Within transition-state theory on optB88-vdW//r²SCAN+rVV10, the reaction [C4H9S]* + HfCl4 → Cl* + [C4H9S]HfCl3 at a full inhibitor layer of butanethiol (bound by BuSH → C4H9S* + H*; 3.6 per nm²) on clean CoSi2(111) whose top three atomic planes are Si, Co and Si, in that order (1.10 nm² surface unit cell, gas-phase pressure of 10 Pa) (remark: not checked against measurements; from a constrained structure, not a true saddle; with estimated vibrations) is found to have a log10 of the net rate per site in s⁻¹, ignoring competing reactions (150 °C) of -3.2, a log10 of the net rate per site in s⁻¹, ignoring competing reactions (250 °C) of -2.5 and a log10 of the net rate per site in s⁻¹, ignoring competing reactions (350 °C) of -2.1. Within transition-state theory on optB88-vdW//r²SCAN+rVV10, the reaction Hf(NMe2)4 → HfC8H24N4(H)* (in which the surface's O-H bond parts, with what it took from the surface in brackets; Hf(NMe2)4 = tetrakis(dimethylamido)hafnium) at a full inhibitor layer of benzotriazole (bound by benzotriazole + OH* → C6H4N3* + H2O; 4.2 per nm²) on amorphous HfO2 with 6.7 OH per nm² (1.19 nm² cell, gas at 10 Pa) (remark: not checked against measurements; a product has no bond to the surface, and might desorb; includes a rearrangement of the surface; one patch of a glass that a learned potential made; other bonds change too; the inhibitors move aside, over an unknown barrier; with estimated vibrations) is found to have a log10 of the net rate per site in s⁻¹, ignoring competing reactions (150 °C) of -22.3, a log10 of the net rate per site in s⁻¹, ignoring competing reactions (250 °C) of -19.1 and a log10 of the net rate per site in s⁻¹, ignoring competing reactions (350 °C) of -16.9. Tris(cyclopentadienyl)lanthanum adsorbed on bare TiN(100) (1.16 nm² cell) was studied in r²SCAN+rVV10, where its change in the cell's dipole moment on adsorption (positive if its positive end points outward) equals -0.21 e Å, its change in work function on adsorption equals 0.30 eV, its zero-point correction to the adsorption energy equals 0.02 eV and its harmonic entropy of adsorption (250 °C, 1 bar) equals -203 J/(mol K). Within transition-state theory on rev-vdW-DF2//r²SCAN+rVV10, tetrakis(dimethylamido)hafnium adsorbed on a full inhibitor layer of butylphosphonic acid (bound by BuPO3H2 + OH* → PC4H10O3* + H2O; 3.4 per nm²), less one molecule per cell, on amorphous MoO3 with 4.1 OH/nm² (model of the native oxide on Mo) (1.46 nm² surface unit cell) (remark: not checked against measurements; its electronic state is in doubt; may be too low, as electrons probably enter the slab's coarsely sampled conduction band; one patch of a glass that a learned potential made; the reference layer relaxed to a lower form; with estimated vibrations) is found to have a Arrhenius activation energy of molecular desorption (250 °C) of 1.45 eV, a log10 of the rate constant of molecular desorption in s⁻¹ (150 °C) of 3.1, a log10 of the rate constant of molecular desorption in s⁻¹ (250 °C) of 6.4 and a log10 of the rate constant of molecular desorption in s⁻¹ (350 °C) of 8.6. The initial uptake of Si3H8 with no inhibitor on Si(100)-(2×1), with one Cl on each dimer atom versus amorphous SiO2 with 4.1 OH per nm² (precursor at 10 Pa) was studied in transition-state theory on optB88-vdW//r²SCAN+rVV10 (no better than guessing on published processes) (remark: r2SCAN+rVV10 missed its lab check on sticking probabilities; first steps on ideal surfaces, not a film's selectivity; one patch of a glass that a learned potential made; the limits are for a further step that takes 1 s or no time; the slab has a lower form; this approach missed its lab check on selectivity; uptake on Cl-terminated Si is rough), where its lower limit of log10 of the uptake rate on Cl-terminated Si over that on SiO2 (400 °C) equals -4.4, its lower limit of log10 of the uptake rate on Cl-terminated Si over that on SiO2 (500 °C) equals -3.9, its lower limit of log10 of the uptake rate on Cl-terminated Si over that on SiO2 (600 °C) equals -3.5, its upper limit of log10 of the uptake rate on Cl-terminated Si over that on SiO2 (400 °C) equals -3.0, its upper limit of log10 of the uptake rate on Cl-terminated Si over that on SiO2 (500 °C) equals -2.5 and its upper limit of log10 of the uptake rate on Cl-terminated Si over that on SiO2 (600 °C) equals -2.2. Within r²SCAN+rVV10, the reaction F* + Hf(NEtMe)4 → NEtMe* + HfF(NEtMe)3 (Hf(NEtMe)4 = tetrakis(ethylmethylamido)hafnium) on a-SiO2 with 4.1 F/nm² (1.45 nm² surface unit cell) (remark: not checked against measurements; one patch of a glass that a learned potential made; the slab has a lower form) is found to have a reaction energy (from the separated reactants to the adsorbed products) of -1.27 eV, a reaction energy (from the separated reactants to the separated products) of -0.68 eV and a desorption energy of the gaseous product of 0.59 eV. The reaction Cl* + Hf(MeCp)2Me(OMe) → Me* + Hf(MeCp)2Cl(OMe) (Hf(MeCp)2Me(OMe) = methoxo(methyl)bis(methylcyclopentadienyl)hafnium) on Si(100)-2×1:Cl, with a single Cl on every dimer atom (1.18 nm² surface unit cell, gas-phase pressure of 10 Pa) was studied in transition-state theory on rev-vdW-DF2//r²SCAN+rVV10 (remark: this method missed its lab check on sticking probabilities; a lower path may exist; the saddle covers only part of the step), where its log10 of the net rate per site in s⁻¹, ignoring competing reactions (150 °C) equals -4.8, its log10 of the net rate per site in s⁻¹, ignoring competing reactions (250 °C) equals -4.5, its log10 of the net rate per site in s⁻¹, ignoring competing reactions (350 °C) equals -4.2 and its log10 of the net rate per site in s⁻¹, ignoring competing reactions (450 °C) equals -4.0. The reaction Hf(OiPr)4 → Hf(OiPr)3* + OiPr* (Hf(OiPr)4 = tetraisopropoxohafnium) at a full inhibitor layer of butanethiol (bound by BuSH → C4H9S* + ½ H2; 6.1 per nm²), less one molecule per cell, on bare tungsten(110) (1.48 nm² surface unit cell, gas-phase pressure of 10 Pa) was studied in transition-state theory on rev-vdW-DF2//r²SCAN+rVV10 (remark: not checked against measurements; from a constrained structure, not a true saddle; the final products' energy is unknown; the reference layer relaxed to a lower form; with estimated vibrations), where its log10 of the net rate per site in s⁻¹, ignoring competing reactions (150 °C) equals -70.1, its log10 of the net rate per site in s⁻¹, ignoring competing reactions (250 °C) equals -57.8 and its log10 of the net rate per site in s⁻¹, ignoring competing reactions (350 °C) equals -49.5. Within transition-state theory on ωB97M-V//r²SCAN+rVV10, bis(cyclopentadienyl)ruthenium adsorbed on (0001) surface of β-Si3N4 bearing 6.0 chlorine atoms and 6.0 NH groups per square nanometer (1.50 nm² surface unit cell) (remark: not checked against measurements) is found to have a Arrhenius activation energy of molecular desorption (250 °C) of 0.40 eV, a log10 of the rate constant of molecular desorption in s⁻¹ (150 °C) of 11.4, a log10 of the rate constant of molecular desorption in s⁻¹ (250 °C) of 12.3 and a log10 of the rate constant of molecular desorption in s⁻¹ (350 °C) of 12.9. Within r²SCAN+rVV10, the reaction C4H9S* → C4H9* + S* at a full inhibitor layer of butanethiol (bound by BuSH → C4H9S* + ½ H2; 6.5 per nm²) on bare (110) face of NiAl (0.92 nm² surface unit cell) (remark: this method missed its lab check on layers' densities and losses) is found to have an activation barrier of 1.06 eV. The reaction Zr(NMe2)4 → Zr(NMe2)3* + NMe2* (Zr(NMe2)4 = tetrakis(dimethylamido)zirconium) at a full inhibitor layer of aniline (bound by aniline + OH* → C6H6N* + H2O; 2.3 per nm²), less one molecule per cell, on hydroxylated monoclinic ZrO2(-111) facet bearing 4.5 bridging OH groups per square nanometer (1.33 nm² surface unit cell, gas-phase pressure of 10 Pa) was studied in transition-state theory on r²SCAN+rVV10 (remark: not checked against measurements; with estimated vibrations), where its log10 of the prefactor of the reaction from the adsorbed state in s⁻¹ (250 °C) equals 13.1 and its log10 of the rate constant of the reaction from the adsorbed state in s⁻¹ (250 °C) equals 7.4. The reaction [C6H6N]* + MoO2Cl2 → Cl* + [C6H6N]MoO2Cl at a full inhibitor layer of aniline (bound by aniline + OH* → C6H6N* + H2O; 4.9 per nm²), less one molecule per cell, on wurtzite ZnO(0001) surface hydroxylated with 5.6 OH/nm² at bridging sites (1.44 nm² surface unit cell) was studied in r²SCAN+rVV10 (remark: not checked against measurements; the polar slab has an unscreened field), where its reaction energy (from the separated reactants to the adsorbed products) equals -0.62 eV and its reaction energy (from the separated reactants to the separated products) equals 0.10 eV. Within optB88-vdW//r²SCAN+rVV10, the reaction Co(CO)2(C5H4)* + H2 → Co(CO)(C5H4)(H2)* + CO (with the co-reactant's H-H bond parted) on Cu2O(100) with 5.6 bridging OH per nm² (a model of copper's native oxide), carrying the product of CoCp(CO)2 → C7H4CoO2* + H* (by C-H scission) (1.43 nm² surface unit cell) (remark: not checked against measurements; a higher saddle may lie on the way; a spin crossing wasn't calculated; an approximate top, which may be no true saddle; its electronic state is in doubt; the precursor's own reaction is doubtful) is found to have an activation barrier (from the adsorbed state) of 2.16 eV and a transition-state energy (relative to the separated reactants) of 2.04 eV. The reaction MoOCl4 → MoOCl3* + Cl* (opening one of the surface's Si-Ge bonds) on Si0.5Ge0.5(100) terminated with OH on the Si atom and H on the Ge atom of every dimer, on alternate sides of the row (1.22 nm² surface unit cell) was studied in rev-vdW-DF2//r²SCAN+rVV10 (remark: not checked against measurements; one random arrangement of the alloy), where its reaction energy (from the separated reactants to the adsorbed products) equals -1.38 eV. Within rev-vdW-DF2//r²SCAN+rVV10, the reaction C4H12NOSi* + H* → C4H13NOSi at a full inhibitor layer of bis(dimethylamino)dimethylsilane (bound by SiMe2(NMe2)2 + H* → SiC4H12N* + C2H7N; 1.9 per nm²) on disordered RuO2 layer on Ru(0001), with 3.8 OH per nm² (a model of ruthenium's native oxide) (1.57 nm² cell) (remark: r2SCAN+rVV10 missed its lab check on layers' densities and losses; its electronic state is in doubt; one patch of a glass that a learned potential made) is found to have an activation barrier of 0.41 eV, a reaction energy (to the adsorbed products) of 0.31 eV, a reaction energy (to the separated products) of 1.77 eV and a desorption energy of the gaseous product of 1.46 eV. Within transition-state theory on optB88-vdW//r²SCAN+rVV10, trichloro(cyclopentadienyl)hafnium adsorbed on a full inhibitor layer of acetic acid (bound by AcOH → C2H3O2* + ½ H2; 6.7 per nm²) on bare Cu(111) (1.48 nm² cell) (remark: not checked against measurements; with estimated vibrations) is found to have a log10 of the rate constant of molecular desorption in s⁻¹ (150 °C) of 12.5. Within r²SCAN+rVV10, the reaction Ru(tmm)(CO)3 → C7H5O3Ru* + H* (by C-H scission; Ru(tmm)(CO)3 = tricarbonyl(trimethylenemethane)ruthenium) at a full inhibitor layer of (dimethylamino)trimethylsilane (bound by SiMe3(NMe2) → SiC5H14N* + ½ H2; 2.0 per nm²) on bare rhodium(111) (0.99 nm² surface unit cell) (remark: r2SCAN+rVV10's magnetism here may be an artefact) is found to have a reacting C-H distance at the transition state of 1.61 Å, a reacting H-Rh distance at the transition state of 1.65 Å and a reacting C-Rh distance at the transition state of 2.00 Å. The reaction MoO2Cl2 → MoO2Cl* + Cl* at a full inhibitor layer of tris(dimethylamino)(methyl)silane (bound by SiMe(NMe2)3 → SiC5H15N2* + C2H6N*; 1.3 per nm²), less one molecule per cell, on bare molybdenum(110) (1.54 nm² surface unit cell, gas-phase pressure of 10 Pa) was studied in transition-state theory on r²SCAN+rVV10 (remark: not checked against measurements; an upper limit; with estimated vibrations), where its log10 of the net rate per site in s⁻¹, ignoring competing reactions (250 °C) equals 4.2, its log10 of the net rate per site in s⁻¹, ignoring competing reactions (400 °C) equals 4.2 and its log10 of the net rate per site in s⁻¹, ignoring competing reactions (550 °C) equals 4.1. Within transition-state theory on optB88-vdW//r²SCAN+rVV10, (cyclopentadienyl)tris(dimethylamido)hafnium adsorbed on bare iridium(111) (1.02 nm² surface unit cell) (remark: not checked against measurements; crowded by its periodic images; the adsorbed molecule has a nearly broken bond) is found to have a Arrhenius activation energy of molecular desorption (250 °C) of 3.06 eV, a log10 of the rate constant of molecular desorption in s⁻¹ (150 °C) of -13.9, a log10 of the rate constant of molecular desorption in s⁻¹ (250 °C) of -6.9, a log10 of the rate constant of molecular desorption in s⁻¹ (350 °C) of -2.2 and a log10 of the rate constant of molecular desorption in s⁻¹ (450 °C) of 1.2. The reaction [C5H6O2]H* + Ru(acac)2(CO)2 → [C5H6O2]Ru(acac)(CO)2* + Hacac (Ru(acac)2(CO)2 = bis(acetylacetonato)dicarbonylruthenium) at a full inhibitor layer of acetylacetone (enol) (bound by Hacac → C5H7O2* + ½ H2; 2.5 per nm²) on bare Ru(0001) (1.57 nm² cell, gas at 10 Pa) was studied in transition-state theory on r²SCAN+rVV10 (remark: not checked against measurements; an unconfirmed saddle; with estimated vibrations), where its Arrhenius activation energy of the reaction from the adsorbed state (250 °C) equals 2.80 eV, its log10 of the prefactor of the reaction from the adsorbed state in s⁻¹ (250 °C) equals 13.1, its log10 of the rate constant of the reaction from the adsorbed state in s⁻¹ (250 °C) equals -13.9, its log10 of the reverse rate constant in s⁻¹ (250 °C) equals 6.5 and its log10 of the reaction probability per collision (250 °C) equals -21.8. MoCl5 adsorbed on a full inhibitor layer of pinacolborane (bound by HBpin + H* → BC6H12O2* + H2; 2.7 per nm²), less one molecule per cell, on amorphous Al2O3 surface with an OH density of 7.2 nm⁻² (1.11 nm² surface unit cell) was studied in transition-state theory on optB88-vdW//r²SCAN+rVV10 (remark: not checked against measurements; one patch of a glass that a learned potential made; the slab has a lower form; with estimated vibrations), where its Arrhenius activation energy of molecular desorption (400 °C) equals 1.35 eV, its log10 of the rate constant of molecular desorption in s⁻¹ (250 °C) equals 6.0, its log10 of the rate constant of molecular desorption in s⁻¹ (400 °C) equals 8.9 and its log10 of the rate constant of molecular desorption in s⁻¹ (550 °C) equals 10.7. The reaction Ru(dmbd)(CO)3 → Ru(dmbd)(CO)2* + CO (Ru(dmbd)(CO)3 = tricarbonyl(2,3-dimethylbutadiene)ruthenium) on hydroxylated hexagonal La2O3(0001), with 10.0 OH per nm² (1.20 nm² cell) was studied in HSE06-D3(BJ)//r²SCAN+rVV10 (remark: not checked against measurements; the slab has a lower form; the surface has many forms, and lower ones may exist), where its reaction energy (from the separated reactants to the adsorbed products) equals -0.37 eV, its reaction energy (from the separated reactants to the separated products) equals -0.08 eV and its desorption energy of the gaseous product equals 0.30 eV. The reaction Hf(MeCp)2Me(OMe) → Hf(MeCp)2(OMe)* + Me* (Hf(MeCp)2Me(OMe) = methoxo(methyl)bis(methylcyclopentadienyl)hafnium) on bare platinum(111) (1.07 nm² surface unit cell) was studied in r²SCAN+rVV10 (remark: this method missed its lab check on barriers; a higher saddle may lie on the way; an approximate top, which may be no true saddle; its electronic state is in doubt; the saddle may be that of another motion), where its activation barrier (from the adsorbed state) equals 0.23 eV and its transition-state energy (relative to the separated reactants) equals -1.89 eV. Within rev-vdW-DF2//r²SCAN+rVV10, H2O adsorbed on a full inhibitor layer of acetylacetone (enol) (bound by Hacac → C5H7O2* + ½ H2; 2.7 per nm²) on bare cobalt(0001) (1.47 nm² surface unit cell) (remark: r2SCAN+rVV10 missed its lab check on layers' densities and losses) is found to have a molecular adsorption energy (negative if bound) of -0.30 eV. The reaction Ge-H* + AsH3 → Ge-AsH2* + H2 on Ge(100)-2×1:H, with a single H on every dimer atom (1.28 nm² surface unit cell, gas-phase pressure of 10 Pa) was studied in transition-state theory on r²SCAN+rVV10 (remark: this method missed its lab check on sticking probabilities; a lower path may exist), where its Arrhenius activation energy of the reaction from the adsorbed state (250 °C) equals 1.80 eV, its log10 of the prefactor of the reaction from the adsorbed state in s⁻¹ (250 °C) equals 12.2, its log10 of the rate constant of the reaction from the adsorbed state in s⁻¹ (250 °C) equals -5.1, its log10 of the reverse rate constant in s⁻¹ (250 °C) equals -9.7 and its log10 of the reaction probability per collision (250 °C) equals -18.4. The reaction Ru(EtCp)2 → Ru(EtCp)* + EtCp* (Ru(EtCp)2 = bis(ethylcyclopentadienyl)ruthenium) on bare tantalum(110) (1.23 nm² surface unit cell) was studied in optB88-vdW//r²SCAN+rVV10 (remark: r2SCAN+rVV10 missed its lab check on barriers; a higher saddle may lie on the way; the adsorbed molecule has a nearly broken bond), where its activation barrier (from the adsorbed state) equals 0.61 eV. Within transition-state theory on optB88-vdW//r²SCAN+rVV10, the reaction O-H* + HfCl4 → O-HfCl3* + HCl on GaN(0001) slab in which three of every four top gallium atoms carry OH and the fourth carries H2O (1.05 nm² surface unit cell, gas-phase pressure of 10 Pa) (remark: r2SCAN+rVV10 missed its lab check on sticking probabilities; a lower path may exist; includes a surface proton's move; other bonds change too; the polar slab has an unscreened field; the slab has a lower form) is found to have a Arrhenius activation energy of the reaction from the adsorbed state (250 °C) of 0.28 eV and a log10 of the rate constant of the reaction from the adsorbed state in s⁻¹ (250 °C) of 9.7. The reaction Mo(CO)6 → Mo(CO)5* + CO on θ-TaN(0001), with a full layer of NH in the places of the next N (0.89 nm² cell, gas at 10 Pa) was studied in transition-state theory on r²SCAN+rVV10 (remark: this method missed its lab check on sticking probabilities; a structure isn't fully relaxed), where its Arrhenius activation energy of the reaction from the adsorbed state (250 °C) equals 1.36 eV, its log10 of the prefactor of the reaction from the adsorbed state in s⁻¹ (250 °C) equals 13.9, its log10 of the rate constant of the reaction from the adsorbed state in s⁻¹ (250 °C) equals 0.8 and its log10 of the reaction probability per collision (250 °C) equals -12.3. Within transition-state theory on optB88-vdW//r²SCAN+rVV10, the reaction O-H* + Ru(tmm)(CO)3 → O-Ru(CO)3(tmm·H)* (Ru(tmm)(CO)3 = tricarbonyl(trimethylenemethane)ruthenium) on hydroxylated rutile SnO2(110) surface, terminal OH density 4.7 nm⁻² and bridging OH density 4.7 nm⁻² (1.29 nm² surface unit cell, gas-phase pressure of 10 Pa) (remark: r2SCAN+rVV10 missed its lab check on sticking probabilities; a lower path may exist; other bonds change too; sensitive to the slab's thickness) is found to have a Arrhenius activation energy of the reaction from the adsorbed state (250 °C) of 1.06 eV, a log10 of the rate constant of the reaction from the adsorbed state in s⁻¹ (250 °C) of 2.0, a log10 of the reverse rate constant in s⁻¹ (250 °C) of 4.8 and a log10 of the forward rate per site in s⁻¹, ignoring the reverse reaction (250 °C) of -5.6. Within transition-state theory on r²SCAN+rVV10 (no better than guessing on published processes), the initial uptake of MoF6 with no inhibitor on bare Mo(110) versus aminated monoclinic HfO2(001), with 3.8 bridging NH2 and 3.8 bridging OH per nm² (precursor pressure of 10 Pa) (remark: this method missed its lab check on sticking probabilities; first steps on ideal surfaces, not a film's selectivity; the slab has a lower form; this approach missed its lab check on selectivity; uptake on Mo(110) may be too high) is found to have a log10 of the uptake rate on Mo(110) over that on nitrided HfO2 (250 °C) of 0.0 and a log10 of the uptake rate on Mo(110) over that on nitrided HfO2 (400 °C) of 0.6.